Simulation summary

Task: estimate the r²SCAN result for Al_Si at the a-Ti0.50(Si,Ge)0.50/Si0.5Ge0.5 contact (sample 2, plane 3, site 1, neighbours: 2 Ge, 2 Si).
Answer: excess volume introduced by the dopant -2.47 Å³, residual energy (dopant removed) 0.00074 eV and magnitude of the residual volume change after removing the dopant 0.24 Å³

Q: What does HSE give for Si hopping along Si⁰-C(for Si²⁺)-O at a Si(110)/SiO2 interface, model C (entry 52: Si-Si 2.36 Å, Si-O-Si 141°) at +1.0% strain?
A: The form. energy w.r.t. the atom in c-Si is 3.19 eV.

Task: estimate the the mean of r²SCAN and BEEF-vdW result for adsorbed oxygen on the (0001) face of ruthenium held at a strain of +2% and exposed to 30 L of O2 at T = 400 K.
Answer: differential O adsorption energy at the final coverage -2.01 eV and average O adsorption energy -2.48 eV

Q: What does r²SCAN (CP2K, on a learned potential's structure, mesh ang: 28, transmission mesh ang: 130) give for the S-doped Cu Σ11(332) grain boundary (substitution at the loose site)?
A: The resistance-area product is 0.484 fΩ m².

Q: What does HSE06 (VASP, on relaxed structures, force limit: 0.015, mesh: 3) give for B diffusion along the Si²⁺-O-Ge path with Ge on the Si⁴⁺ site (across 21, Si-O-Si bond angle 150°) in Si(001)/SiO2 interface model B at a strain of -1.2%?
A: The migration energy is 0 eV.

Q: What does HSE06 (VASP, on a learned potential's structure) give for O diffusion via O-Si⁴⁺-O around site 40 in model D of amorphous SiO2 (Si-O-Si bond angles of 123° and 128°)?
A: The form. energy w.r.t. the atom in c-Si is 3.74 eV.

Q: What does r²SCAN (VASP, relaxed, arrangements: 3, force limit: 0.015) give for As migration along the Si¹⁺–Si¹⁺–O path at the Si(110)/SiO2 interface under -1.2% strain (model A, entry 29, Si–Si bond length 2.38 Å, Si–O–Si bond angle 143°)?
A: The net energy change on hopping is 0.780 eV.

Q: What does r²SCAN (VASP, relaxed, cutoff ev: 600, force limit: 0.015) give for H migration along P–Si⁴⁺–O (P substituting for O) in amorphous SiO2 (model E, around site 31, Si–O–Si angles 120° and 120°)?
A: The migration energy is 2.49 eV.

Task: estimate the MP2 (Psi4) result for the insertion reaction of SiCl2 with the H3Si–NH2 σ bond.
Answer: insertion barrier height 1.60 kJ/mol

Q: What does r²SCAN give for a-Ti0.50Ge0.50/Ge (contact sample 1, dopant: P_Ge, plane 2, site 2, NN: 4 Ge)?
A: The excess volume introduced by the dopant is -3.39 Å³, the residual energy (dopant removed) is 0.00041 eV and the magnitude of the residual volume change after removing the dopant is 0.26 Å³.

Q: What does BEEF-vdW (VASP, free layers: 2, k points: 18, layers: 4) give for oxygen adsorbed on Co(0001) strained by +1%?
A: The adsorption energy E_ads of O at 1/4 monolayer is -2.44 eV and the Δφ(θ = 1/4 ML) is 0.79 eV.

Task: estimate the HSE06 + spin-orbit coupling result for a-Ti0.50Ge0.50/Ge (contact sample 1, dopant: B_Ge, plane 2, site 2, NN: 4 Ge).
Answer: segregation energy relative to the bulk -0.02 eV and electron injection barrier shift 0.206 eV

Q: What does HSE06 + spin-orbit coupling give for a-Ti0.50Si0.50/Si (contact sample 13, dopant: B_Si, plane 3, site 1, NN: 4 Si)?
A: The segregation energy relative to the bulk is -0.92 eV and the electron injection barrier shift is 0.472 eV.

Task: estimate the HSE result for the silicon atom jump along Si(0)-Si(III)-O at the interface between Si(110) and SiO2 (model A, entry 5, with Si-Si distance 2.39 Å and Si-O-Si angle 129°).
Answer: net energy change on hopping -0.01 eV

Task: estimate the r²SCAN (VASP, relaxed) result for Si-site Ga at the junction of amorphous Ti0.50Si0.50 with Si (sample no. 7, layer 2, site no. 2, local environment: 1 Ti, 4 Si).
Answer: segregation energy relative to the bulk -0.79 eV, electron injection barrier shift 0.114 eV and excess volume introduced by the dopant -1.24 Å³

Task: estimate the CCSD(T) at the basis limit result for the insertion of SiHCl into ClH2Si-Cl.
Answer: binding energy of the pre-reaction complex 19.04 kJ/mol, insertion barrier height 2.76 kJ/mol and reaction energy ΔE -180.34 kJ/mol

Q: What does r²SCAN (VASP, on a learned potential's structure) give for B hopping along Si⁰-Si³⁺-S(for O) at a Si(110)/SiO2 interface, model C (entry 1: Si-Si 2.43 Å, Si-O-Si 123°) at -3.0% strain with charge +1?
A: The net energy change on hopping is -0.880 eV.

Q: What does r²SCAN (VASP, relaxed) give for a-Pt0.50Si0.50/Si (contact sample 4, dopant: Sb_Si, plane 2, site 1, NN: 4 Si)?
A: The segregation energy relative to the bulk is -1.00 eV, the electron injection barrier shift is -0.382 eV and the excess volume introduced by the dopant is 8.33 Å³.

Task: estimate the r²SCAN (CP2K, relaxed, arrangements: 3) result for the Cs diffusion hop along (NH)_O–Si⁴⁺–O in a-SiO2 model A (around site 116, ∠Si–O–Si = 154° and 141°).
Answer: net energy change on hopping 1.35 eV

Q: What does HSE06 + spin-orbit coupling give for Sb for Si in plane 1 (site 1, with 3 Ti, 2 Ge and 1 Si as neighbours) at a contact of amorphous Ti0.62(Si,Ge)0.38 on Si0.5Ge0.5, sample 3?
A: The segregation energy relative to the bulk is -1.48 eV and the electron injection barrier shift is -0.039 eV.

Task: estimate the r²SCAN (CP2K, on a learned potential's structure, mesh ang: 28, transmission mesh ang: 130) result for a (10-12) grain boundary in ruthenium with sulfur filling interstice 1 and oxygen replacing the host atom at the open site.
Answer: resistance-area product 1.137 fΩ m²

Q: What does HSE06 (VASP, layers: 4) give for the O2/Rh(111) system at 1/4 ML O precoverage and -2% applied strain?
A: The activation barrier for dissociation of O2 is 0.00 eV, the O2 dissociative adsorption energy E_ads is -2.45 eV and the work function before O2 adsorption is 6.03 eV.

Q: What does r²SCAN give for As substituting for Ge in the amorphous layer at the Ti0.33(Si,Ge)0.67/Si0.5Ge0.5 interface (site 5, coordinated by 3 Ti, 2 Ge and 1 Si, sample 4)?
A: The excess volume introduced by the dopant is -0.636 Å³, the residual energy (dopant removed) is 0.00089 eV and the magnitude of the residual volume change after removing the dopant is 0.35 Å³.

Q: What does r²SCAN (CP2K, on a learned potential's structure, mesh ang: 28, transmission mesh ang: 130) give for a (21-30) grain boundary in Ru with interstitial S at site 1?
A: The resistance-area product is 0.877 fΩ m².